First-principles data

crystal; space group; method; result
MgPdPt3; P2_1/m, no. 11; r2SCAN meta-GGA; "unscreened plasma energy of free electrons 2.92 eV; least unscreened plasma energy over polarisations 2.71 eV; lowest plasmon 22.80 eV; plasmonic quality −ε1/ε2 at 633 nm 0.26; sunlight absorbed by an opaque piece 35 %; daylight through a 10 nm film 16 %"
PtBi2Se; R-3m; r²SCAN+rVV10; "unscreened plasma energy of free electrons 7.29 eV; least unscreened plasma energy over polarisations 7.23 eV; lowest plasmon 9.01 eV; plasmonic quality −ε1/ε2 at 633 nm 0.37; sunlight absorbed by an opaque piece 26 %; daylight through a 10 nm film 15 %"
Ca6Mg2O; Fm-3m, no. 225; r2SCAN meta-GGA; "unscreened plasma energy of free electrons 3.09 eV; lowest plasmon 8.27 eV; plasmonic quality −ε1/ε2 at 633 nm 0.76; sunlight absorbed by an opaque piece 36 %; daylight through a 10 nm film 48 %; mean interband ε2 from 800 to 2500 nm 21"
Ni7As; Fm-3m, no. 225; r2SCAN meta-GGA; "unscreened plasma energy of free electrons 4.22 eV; lowest plasmon 17.12 eV; plasmonic quality −ε1/ε2 at 633 nm 0.36; sunlight absorbed by an opaque piece 33 %; daylight through a 10 nm film 19 %; mean interband ε2 from 800 to 2500 nm 53"
SrP5; P2_1/m, no. 11; r2SCAN meta-GGA; "unscreened plasma energy of free electrons 1.92 eV; least unscreened plasma energy over polarisations 0.88 eV; lowest plasmon 16.08 eV; interband onset 0.49 eV; sunlight absorbed by an opaque piece 72 %; daylight through a 10 nm film 58 %"
Ca2GaSi3; Fmmm, no. 69; r2SCAN meta-GGA; "unscreened plasma energy of free electrons 4.67 eV; least unscreened plasma energy over polarisations 3.13 eV; lowest plasmon 14.26 eV; plasmonic quality −ε1/ε2 at 633 nm 0.41; sunlight absorbed by an opaque piece 44 %; daylight through a 10 nm film 60 %"
BaAuGa2Sn; Imm2, no. 44; r2SCAN meta-GGA; "unscreened plasma energy of free electrons 4.33 eV; least unscreened plasma energy over polarisations 3.55 eV; lowest plasmon 11.55 eV; plasmonic quality −ε1/ε2 at 633 nm 0.08; sunlight absorbed by an opaque piece 39 %; daylight through a 10 nm film 25 %"
Zr3InN; P4/mbm, no. 127; r2SCAN meta-GGA; "unscreened plasma energy of free electrons 2.22 eV; least unscreened plasma energy over polarisations 2.13 eV; lowest plasmon 15.68 eV; sunlight absorbed by an opaque piece 47 %; daylight through a 10 nm film 22 %; width of hyperbolic range 0.00 eV"
Ca3LaSn12; P4/mmm; r2SCAN meta-GGA; "unscreened plasma energy of free electrons 5.06 eV; least unscreened plasma energy over polarisations 5.00 eV; lowest plasmon 13.31 eV; plasmonic quality −ε1/ε2 at 633 nm 1.4; sunlight absorbed by an opaque piece 20 %; daylight through a 10 nm film 19 %"
ZnAlF6; R-3, no. 148; r2SCAN meta-GGA; "unscreened plasma energy of free electrons 0.81 eV; least unscreened plasma energy over polarisations 0.73 eV; lowest plasmon 1.82 eV; width of clear window above plasmon 0.00 eV; sunlight absorbed by an opaque piece 74 %; daylight through a 10 nm film 92 %"
LaIn5Al; P4/mmm, no. 123; r2SCAN meta-GGA; "unscreened plasma energy of free electrons 6.26 eV; least unscreened plasma energy over polarisations 6.04 eV; lowest plasmon 11.71 eV; plasmonic quality −ε1/ε2 at 633 nm 0.89; sunlight absorbed by an opaque piece 25 %; daylight through a 10 nm film 23 %"
MgZrIn2; Cmmm; r2SCAN meta-GGA; "unscreened plasma energy of free electrons 4.85 eV; least unscreened plasma energy over polarisations 3.78 eV; lowest plasmon 13.06 eV; sunlight absorbed by an opaque piece 40 %; daylight through a 10 nm film 18 %; width of hyperbolic range 0.00 eV"
CsTl5Bi2; Immm; r²SCAN+rVV10; "unscreened plasma energy of free electrons 2.95 eV; least unscreened plasma energy over polarisations 2.88 eV; lowest plasmon 9.51 eV; sunlight absorbed by an opaque piece 46 %; daylight through a 10 nm film 21 %; width of hyperbolic range 0.00 eV"
Mg7Au; Fm-3m; r2SCAN meta-GGA; "unscreened plasma energy of free electrons 7.23 eV; lowest plasmon 11.20 eV; plasmonic quality −ε1/ε2 at 633 nm 2.4; sunlight absorbed by an opaque piece 13 %; daylight through a 10 nm film 24 %; mean interband ε2 from 800 to 2500 nm 55"
Gd2RuPt; P4/mmm; r2SCAN meta-GGA; "unscreened plasma energy of free electrons 3.63 eV; least unscreened plasma energy over polarisations 3.23 eV; lowest plasmon 11.99 eV; plasmonic quality −ε1/ε2 at 633 nm 0.10; sunlight absorbed by an opaque piece 41 %; daylight through a 10 nm film 25 %"
TiNiPdAu; I-4m2; r2SCAN meta-GGA; "unscreened plasma energy of free electrons 4.12 eV; least unscreened plasma energy over polarisations 3.96 eV; lowest plasmon 10.78 eV; interband onset 0.42 eV; sunlight absorbed by an opaque piece 42 %; daylight through a 10 nm film 13 %"